DFT results

According to r²SCAN, an O atom (neighbours In at 2.08 Å (which has 5 O), In at 2.10 Å (4 O), In at 2.17 Å (6 O); 2.85 Å from the defect) at an O vacancy (charge 0; the missing O was bonded to 1 In, 1 Ga and 2 Zn; nearest metals Ga at 1.7 Å, Zn at 1.7 Å, In at 2.6 Å, Zn at 2.8 Å and Ga at 3.7 Å) in melt-quenched amorphous InGaZnO4 (quench rate 3 K/ps) (remark: such values missed their lab check; a learned potential made the glass) has a quadrupole coupling C_Q of ¹⁷O of 3.94 MHz and a field-gradient asymmetry η of 0.10. At the HSE06 on r2SCAN geometries level, an O atom (bonded to 1 In and 3 Ga at 2.00 to 2.14 Å) in amorphous 2:1:1 indium-gallium-zinc oxide (sample 4, generated by quenching, no defect introduced) (remark: such values missed their lab check; a learned potential made the glass) shows a quadrupole coupling C_Q of ¹⁷O of 2.20 MHz. At the LAK on r2SCAN geometries level, an O atom (bonded to 3 Ga; 3.54 Å from the defect) at interstitial H (charge +1; as a hydroxyl; nearest metals Ga at 2.4 Å, Zn at 2.5 Å, Ga at 2.9 Å, In at 3.0 Å and In at 3.0 Å) in amorphous In-Ga-Zn oxide (In:Ga:Zn = 1:3:2) (remark: such values missed their lab check; a learned potential made the glass) shows a quadrupole coupling C_Q of ¹⁷O of 5.06 MHz. At the LAK on r2SCAN geometries level, an O atom (bonded to 2 In and 2 Ga; 2.70 Å from the defect) at interstitial H (charge +1; as a hydroxyl; nearest metals Ga at 2.4 Å, In at 2.5 Å, Ga at 2.6 Å, In at 2.7 Å and Ga at 2.8 Å) in amorphous ternary oxide containing indium and gallium in a mole ratio of 1 to 2 (remark: such values missed their lab check; a learned potential made the glass) shows a quadrupole coupling C_Q of ¹⁷O of -2.58 MHz. According to HSE06 on r2SCAN geometries, an O atom (bonded to 3 In and 1 Zn at 2.02 to 2.32 Å) in amorphous 4:1:1 indium-gallium-zinc oxide (sample 2, generated by quenching, no defect introduced) (remark: such values missed their lab check; a learned potential made the glass; the sign means little, as η is near 1) has a quadrupole coupling C_Q of ¹⁷O of 3.22 MHz. According to r²SCAN, an O atom (bonded to 2 Ga and 1 Zn; 3.41 Å from the defect) at an O vacancy (charge +2; the missing O was bonded to 2 Ga and 1 Zn; nearest metals Zn at 1.6 Å, Ga at 2.4 Å, Ga at 2.7 Å, Zn at 3.5 Å and Ga at 3.5 Å) in amorphous In-Ga-Zn oxide (In:Ga:Zn = 2:3:1) (remark: such values missed their lab check; a learned potential made the glass) has a quadrupole coupling C_Q of ¹⁷O of 6.43 MHz and a field-gradient asymmetry η of 0.53. According to LAK on r2SCAN geometries, an O atom (bonded to 2 In and 1 Zn; 2.88 Å from the defect) at interstitial H (charge -1; as a hydroxyl; nearest metals Ga at 2.4 Å, Zn at 2.5 Å, Ga at 2.8 Å, Ga at 2.9 Å and In at 3.0 Å) in amorphous In-Ga-Zn oxide (In:Ga:Zn = 4:2:3) (remark: such values missed their lab check; a learned potential made the glass; it may ionize in a larger cell; metals trap two of the electrons, and in HSE06 such forms are almost never as stable as charge +1; includes a lasting rearrangement of the glass) has a quadrupole coupling C_Q of ¹⁷O of 5.34 MHz. According to HSE06 on r2SCAN geometries, an O atom (bonded to 4 In; 3.99 Å from the defect) at interstitial H (charge -1; as H on metal; nearest metals Zn at 1.6 Å, In at 1.9 Å, In at 2.9 Å, Zn at 3.1 Å and In at 3.5 Å) in amorphous ternary oxide containing indium and zinc in a mole ratio of 5 to 1 (remark: such values missed their lab check; a learned potential made the glass; usually not the lowest form at this charge) has a quadrupole coupling C_Q of ¹⁷O of -1.59 MHz.